Within HSE, ScV2O6 [C2/m] is found to have a net magnetic moment μ of 0.1 μ_B/atom. Within SCAN+rVV10, Co2Ag3Al3 [P4/mmm] is found to have a net magnetic moment μ of 0.3 μ_B/atom. Within r²SCAN, VCr5RhNi [Pmm2] (remark: doubtful) is found to have a net magnetic moment μ of 0.4 μ_B/atom. Within r²SCAN, FePt2 [I41/amd] (spins ferromagnetic) is found to have a net magnetic moment μ of 1.3 μ_B/atom. Within optB86b-vdW, MnIr2Al3 [P4/mmm] (-2.4% isotropic strain within the (110) plane) is found to have a net magnetic moment μ of 0.2 μ_B/atom. Cs2CrClBr5 [I4mm] (collinear AFM, moments changing sign from one (110) plane to the next) was studied in r²SCAN, where its net magnetic moment μ equals 0.0 μ_B/atom. vanadium disulfide (VS2) [Pa-3] (parallel spin configuration) was studied in PBEsol+U+SOC, where its net magnetic moment μ equals 1.0 μ_B/atom. Within PBEsol+U, TbOF [Cmme] (using the ErOF cell parameters) is found to have a net magnetic moment μ of 0.0 μ_B/atom. A two-dimensional crystal of CrAsS4 (using the CrPS4 cell parameters) was studied in HSE, where its net magnetic moment μ equals 0.5 μ_B/atom. copper niobate (CuNb2O6) [P4_2/mnm] was studied in LDA+U, where its net magnetic moment μ equals 0.1 μ_B/atom. K2MnBr4 [I4/mmm] was studied in DD-RSH-CAM (remark: not the ground state), where its net magnetic moment μ equals 0.7 μ_B/atom. Mn2O3 [R-3] (-2% biaxial strain in the (0001) plane) was studied in SCAN+rVV10, where its net magnetic moment μ equals 1.6 μ_B/atom. Mn2Ir3Zn [P4/mmm] (using the W2Ir3Zn cell parameters) was studied in LDA, where its net magnetic moment μ equals 0.3 μ_B/atom. trimanganese silicide (Mn3Si) [Pm-3n] was studied in GGA-PBEsol, where its net magnetic moment μ equals 0.4 μ_B/atom. manganese distannide (MnSn2) [I4/mcm] was studied in GGA-PBEsol, where its net magnetic moment μ equals 0.7 μ_B/atom. Co4Ni5Pt [Amm2] (sheared by +5.4% between the [100] and [001] axes) was studied in GGA-PBEsol, where its net magnetic moment μ equals 1.0 μ_B/atom. CrCo3 [Pmmm] was studied in r²SCAN, where its net magnetic moment μ equals 1.3 μ_B/atom. copper(II) sulfate (CuSO4) [C2/c] was studied in vdW-DF-cx, where its net magnetic moment μ equals 0.2 μ_B/atom. Fe6PtPd [Fm-3m] (uniaxial [001] strain of +1.5%) was studied in MS2, where its net magnetic moment μ equals 2.2 μ_B/atom. FeCoNi4 [Pmmm] was studied in SCAN+rVV10, where its net magnetic moment μ equals 1.2 μ_B/atom. MnCoZn2 [I4/mmm] (at a pressure of 6 GPa) was studied in HSE, where its net magnetic moment μ equals 1.3 μ_B/atom. Within GGA-PBEsol, Mo2InGaO8 [Imm2] (at 5 GPa) is found to have a net magnetic moment μ of 0.1 μ_B/atom. Within PBEsol+SOC, TaNi5 [P4/mmm] is found to have a net magnetic moment μ of 0.2 μ_B/atom. Within vdW-DF-C09, ordered VS0.5Se1.5 [Pmm2] is found to have a net magnetic moment μ of 0.3 μ_B/atom. VCd3 [Pm-3m] (uniaxial [110] strain of -1%) was studied in r²SCAN (remark: not the ground state), where its net magnetic moment μ equals 0.8 μ_B/atom. Within DD-RSH-CAM, Rb2MnBr4 [I4/mmm] (remark: not the ground state) is found to have a net magnetic moment μ of 0.7 μ_B/atom. C12H10CuN12 [P-1] (-0.75% isotropic strain within the (001) plane) was studied in r²SCAN+D3(BJ), where its net magnetic moment μ equals 0.0 μ_B/atom. OsPt6Ni [P4/mmm] was studied in HISS, where its net magnetic moment μ equals 0.8 μ_B/atom. MoIr2Co [Amm2] was studied in r²SCAN, where its net magnetic moment μ equals 0.3 μ_B/atom. Within TM, Y2MnZrS6 [R3] is found to have a net magnetic moment μ of 0.5 μ_B/atom. W2Ir3Co3 [P-6m2] was studied in r²SCAN, where its net magnetic moment μ equals 0.5 μ_B/atom. Within OFR2, Fe6CoSi [P4/mmm] is found to have a net magnetic moment μ of 1.8 μ_B/atom.